Computed values

HISS predicts that the (100) surface of TaNiP (Pnma) (6.0 Å film) has an electronic DOS in a window of about ±0.2 eV centered on the Fermi energy of 0.365 states/eV per atom.

r2SCAN gives the neutral Hᵢ defect in monoclinic PbSe₅Sn₄ (C2/m) (supercell of 30 atoms) a greatest distance moved by any host atom of 0.508 Å.

HLE17 gives the (100) surface of MgCdS2 (P-4m2) (14.2 Å film) an electron affinity (EA) of 4.5 eV.

LDA gives the In_Mg defect (14-fold site) in tetragonal AgBa₄Mg₃ (P4/mmm) (1 in every 12 substituted) an electronic DOS in a window of about ±0.4 eV centered on the Fermi energy of 0.875 states/eV per atom.

LDA gives tetragonal Ga₄Mn₅V (P4/mmm) (remark: doubtful: it includes the strain energy of another functional's geometry) a formation energy from the elements of -0.1 eV per atom.

PBEsol gives orthorhombic Ni₅Si (Cmmm) an electronic DOS in a window of about ±0.4 eV centered on the Fermi energy of 1.143 states/eV per atom, a spin polarization near the Fermi level of -13.65 % and a largest local spin magnetic moment μ_spin of 0.162 μ_B.

HSE06 gives the Pb_Sb defect in orthorhombic Ir₂La₅Sb (Fmmm) (1 in every 4 substituted) an electronic DOS in a window of about ±0.4 eV centered on the Fermi energy of 0.739 states/eV per atom.

r2SCAN+rVV10 gives the Co_Ni defect in trigonal NiS₆Ti₃ (P3̄1c) (1 in every 4 substituted) a substitution energy of 0.2 eV.

r2SCAN+D3(BJ) gives cubic InTi₃ (Fm3̄m) an electronic DOS in a window of about ±0.4 eV centered on the Fermi energy of 0.871 states/eV per atom, a spin polarization near the Fermi level of -22.03 % and a largest local spin magnetic moment μ_spin of 1.601 μ_B.

EAM (force field) predicts that a (0001)-oriented rhombohedral Mo₂TaTi₂ surface (R3̄m) (9.2-Å-thick slab) has an E_surf of 1.7 J/m2.

r2SCAN gives MnIr5 (P2/m) a net spin moment of 0.5 Bohr magnetons per atom.

MACE-MPA-0 (machine-learned potential) predicts that the Cd_Cu defect in tetragonal Cu₄RbSe₃ (P4/mmm) (1 in every 16 substituted) has a substitution energy of -0.5 eV.

HSE06 predicts that a (010)-oriented monoclinic Cd₃Mg₂Se₂Te₃ surface (Cm) (8.9-Å-thick slab) has an electron affinity (EA) of 3.5 eV.

HSE06 gives a (001)-oriented monoclinic Mo₈NbW₂ surface (C2/m) (11.9-Å-thick slab) (remark: doubtful: it includes the strain energy of another functional's geometry) an E_surf of 3.7 J/m2.

r2SCAN gives a (001)-oriented orthorhombic Co₂InY surface (Pmma) (21.2-Å-thick slab) a net spin moment of 0.8 Bohr magnetons per atom.

r2SCAN+rVV10 gives ZrNiZn3 (P21/m) a mean atomic volume of 15 Å3/atom.

r2SCAN predicts that a (110)-oriented tetragonal Pt₃Rh₅ surface (P4/mmm) (5.7-Å-thick slab) has an E_surf of 2.4 J/m2.

r2SCAN+SOC gives the (112̄0) surface of hexagonal yttrium fluoroselenide (YSeF) (P6₃/mmc) (3.9-Å-thick slab) an electron affinity (EA) of 4.8 eV.

PBEsol gives the (010) surface of LiPoO2Br (P21/m) (8.2 Å film) an electron affinity (EA) of 3.6 eV.

BEEF-vdW gives the Nb_Hf defect in cubic CuHfRhZn (F4̄3m) (1 in every 8 substituted) an electronic DOS in a window of about ±0.4 eV centered on the Fermi energy of 0.670 states/eV per atom.

r2SCAN gives the neutral V_Sr defect in tetragonal FSbSrZn (P4/nmm) (supercell of 32 atoms) a mean outward relaxation of the nearest neighbours around the defect of 0.271 Å and a greatest distance moved by any host atom of 0.273 Å.

LDA gives monoclinic AlAs₈Ga₄InSc₂ (Pm) an electron effective mass m* of 0.07 m₀.

HSEsol+SOC predicts that a (010)-oriented orthorhombic Al₂As₄In₃Sb surface (Imm2) (8.5-Å-thick slab) has a calculated minimum direct energy gap of 1.339 eV.

PBEsol predicts that the (10-10) surface of Ca2Pd3Sb (P63/mmc) (4.8 Å film) has an E_surf of 1.1 J/m2.

r2SCAN predicts that a (112̄0)-oriented rhombohedral F₆MnNi surface (R3̄) (7.4-Å-thick slab) has a net spin moment of 0.7 Bohr magnetons per atom.

PBEsol predicts that KAg3ZrSeS3 (R3m) (remark: doubtful: the cell and its end members may not have kept one structure) has a mixing energy relative to KAg₃ZrSe₄ and KAg₃ZrS₄ in the P4̄3m structure of -9.14 meV per atom.

HSE06 gives B substituting for Se (site 1 of 2) in Sc8As3PSe4 (R-3m) (1 in 8) a substitution energy of 3.0 eV.

PBEsol predicts that a (110)-oriented cubic Al₂RhRu surface (Fm3̄m) (10.5-Å-thick slab) has an E_surf of 2.5 J/m2.

HSE06 gives the Al_Cd defect in tetragonal Ba₂Cd (I4/mmm) (1 in every 9 substituted) a substitution energy of 0.4 eV.

r2SCAN+SOC predicts that orthorhombic PtSi₂Zr (Cmcm) (remark: doubtful: it includes the strain energy of another functional's geometry) has a formation energy from the elements of -0.9 eV per atom.

rev-vdW-DF2 gives the In_Al defect in orthorhombic AlAu (Cmcm) (1 in every 12 substituted) (remark: doubtful: it includes the strain energy of another functional's geometry) a substitution energy of 0.6 eV.

r2SCAN-L gives a (110)-oriented monoclinic Cl₂I₄Rb₂Tc surface (C2/m) (18.3-Å-thick slab) an electronic DOS in a window of about ±0.2 eV centered on the Fermi energy of 1.485 states/eV per atom.